Calculated properties

Crystal & Case & Functional & Remark & Result \\
\hline
the gas-phase ligand exchange RhHCl2 + SiH4 → RhH2Cl + SiH3Cl & - & ωB97X-D3(BJ) & - & Rh-Cl distance (reacting bond in the first reactant) 2.19 Å; Rh-Cl Mayer bond order (reacting bond in the first reactant) 1.07; Hirshfeld charge on the Rh in the first reactant 0.44 e; Si-H distance (reacting bond in the second reactant) 1.48 Å; Si-H Mayer bond order (reacting bond in the second reactant) 0.96; Hirshfeld charge on the Si in the second reactant 0.29 e \\
the gas-phase protolysis RhCl3 + (CH3)2NNH2 → Rh(CH3N(CH3)NH)Cl2 + HCl & - & ωB97X-D3(BJ) & a ground state's spin is unsure & Rh-Cl distance (reacting bond in the first reactant) 2.16 Å; Rh-Cl Mayer bond order (reacting bond in the first reactant) 1.09; Hirshfeld charge on the Rh in the first reactant 0.47 e \\
product complex for the gas-phase ligand-exchange reaction RhCl3 + SiH2Cl2 → RhHCl2 + SiHCl3 & singlet spin state & ωB97X-D3(BJ) & - & Rh-Cl distance (bond that the reaction breaks) 2.51 Å; Rh-Cl Mayer bond order (bond that the reaction breaks) 0.37; Si-H distance (bond that the reaction breaks) 2.58 Å; Si-H Mayer bond order (bond that the reaction breaks) 0.03; Rh-H distance (bond that the reaction forms) 1.49 Å; Rh-H Mayer bond order (bond that the reaction forms) 0.92 \\